Simulation summary

1. orthorhombic FeSc2Zr [Cmcm]: PBEsol magnetic moment 0.0 μB per atom
2. orthorhombic FIn2Li3Se4 [Cmc21]: r²SCAN magnetic moment 0.0 μB per atom
3. Mo12Fe12C5 [F-43m]: PBEsol magnetic moment 0.0 μB per atom
4. CrP [Pnma]: r2SCAN+rVV10 magnetic moment 0.0 μB per atom
5. trigonal CuLu3O5 [P31m]: r²SCAN magnetic moment 0.0 μB per atom
6. CaO3Si-walstromite: r²SCAN magnetic moment 0.0 μB per atom
7. hexagonal C2OsW3 [P-6m2]: r²SCAN magnetic moment 0.0 μB per atom
8. triclinic Al6Ni2O11 [P1]: r2SCAN+U magnetic moment 0.0 μB per atom
9. triclinic MgO6PdV2 [P1]: r²SCAN magnetic moment 0.0 μB per atom
10. triclinic FeLiO7P2 [P1]: r2SCAN+U (remark: the magnetic order is undecided) magnetic moment 0.4 μB per atom
11. Cu2MoO5 [P21/c]: r2SCAN+U magnetic moment 0.0 μB per atom
12. trigonal CuMo2PtS6 [P3m1]: r2SCAN+rVV10 (remark: the magnetic order is undecided) magnetic moment 0.1 μB per atom
13. cubic S3Sr4 [I-43d]: r²SCAN magnetic moment 0.3 μB per atom
14. tetragonal BH4Hg [P42/mnm]: r2SCAN+rVV10 magnetic moment 0.0 μB per atom
15. rhombohedral C3SbY2 [R-3m]: r2SCAN+rVV10 magnetic moment 0.0 μB per atom
16. cubic Ba2HfO6Pt [Fm-3m]: r²SCAN magnetic moment 0.0 μB per atom
17. monoclinic Nb2O5 [C2/c]: r2SCAN+rVV10 magnetic moment 0.0 μB per atom
18. orthorhombic BaTa3Zn5 [Cmce]: r²SCAN magnetic moment 0.0 μB per atom
19. tetragonal Al9Ge7Mn8 [P4mm]: r²SCAN magnetic moment 0.7 μB per atom
20. monoclinic O11Y2Zr4 [C2/m]: r²SCAN magnetic moment 0.0 μB per atom
21. orthorhombic La2O5Ti: r²SCAN magnetic moment 0.0 μB per atom
22. rhombohedral Co7Fe3Ga2Mn2 [R-3m]: r²SCAN magnetic moment 1.7 μB per atom
23. monoclinic O5Sr2Te [C2/c]: r²SCAN magnetic moment 0.0 μB per atom
24. triclinic MoNbS5Zr [P1]: r2SCAN+rVV10 magnetic moment 0.0 μB per atom
25. monoclinic K8Te18Ti9 [Cm]: r2SCAN+rVV10 (remark: the magnetic order is undecided) magnetic moment 0.2 μB per atom
26. orthorhombic BaO2Zr [Pma2]: r²SCAN magnetic moment 0.0 μB per atom
27. trigonal HfInTe5Y [P3m1]: r2SCAN+rVV10 magnetic moment 0.0 μB per atom
28. tetragonal CrCs4O8Zn3 [P-4]: r²SCAN magnetic moment 0.0 μB per atom
29. Sc3C4 [P4/mmm]: r²SCAN magnetic moment 0.0 μB per atom
30. Nb2Mn4Ga3C3 [C2/m]: r²SCAN (remark: the magnetic order is undecided) magnetic moment 0.0 μB per atom
31. Li4NiCu22 [F-43m]: r²SCAN magnetic moment 0.0 μB per atom
32. monoclinic BaNS4V3 [Cm]: r²SCAN magnetic moment 0.1 μB per atom